DFT results

When MgYZn2Ga (I-4m2) is calculated with r2SCAN, the formation energy is -0.40 eV per atom.

When Hf2CoPdGe2 (P3m1) is calculated with r2SCAN, the formation energy is -0.66 eV per atom.

We ran WC on Rb4CdP2 (R-3m) (remark: doubtful: it includes the strain energy of another functional's geometry) and found that its formation energy is -0.32 eV per atom.

We ran LDA on Hf2ZrAl6 (P6/mmm) (remark: doubtful: it includes the strain energy of another functional's geometry) and found that its formation energy is -0.38 eV per atom.

We ran PET-OMat-S+D3(BJ) (machine-learned potential) on ordered In0.25Ga0.75Sb (P-43m) and found that its formation energy is -0.06 eV per atom.

When Cs3RhF6 (R-3) is calculated with PBEsol, the formation energy is -2.37 eV per atom.

We ran r2SCAN on IrCo2AlGa2 (I4mm) and found that its formation energy is -0.42 eV per atom.

When ZnWF6 (P312) is calculated with MS-PBEl (remark: doubtful: a missing or small moment may come from starting with too little spin, or none), the formation energy is -1.98 eV per atom.

When MgGa2Se2Te2 (C2) is calculated with PBEsol+D3(BJ), the formation energy is -0.55 eV per atom.

We ran HSE06 on Pb5C2Ge3 (Cm) and found that its formation energy is 0.87 eV per atom.

We ran r2SCAN on MgCdZn5Se7 (R3m) and found that its formation energy is -0.91 eV per atom.

When SrRuNiO6 (P312) is calculated with HSE06, the formation energy is -1.23 eV per atom.